First-principles data

When TiAgCu (space group I4mm) is calculated with hybrid DFT (HSE06) (remark: without LO-TO splitting), the top zone-centre optical mode is 244 cm^-1. When manganese thiogallate (space group I-4) ((001)-plane biaxial strain: +3%, cell clamped out of plane) is calculated with DFT (r2SCAN) (remark: without LO-TO splitting), the top zone-centre optical mode is 343 cm^-1. We ran hybrid DFT (HSE06) on MnSn4 (space group Im-3m) (remark: without LO-TO splitting) and found that its top zone-centre optical mode is 229 cm^-1. We ran SevenNet-l3i5 (machine-learned potential) on Mg3Ti2 (space group R-3m) (constrained to the Mg3Hf2 lattice) (remark: without LO-TO splitting) and found that its top zone-centre optical mode is 234 cm^-1.